{"formula": "C", "sg": "R-3m, #166", "xc": "HSE06 with spin–orbit coupling", "intrinsic Seebeck coefficient at 300 K [uV/K]": -5, "intrinsic Seebeck coefficient at 600 K [uV/K]": -4, "intrinsic Seebeck coefficient at 900 K [uV/K]": -2}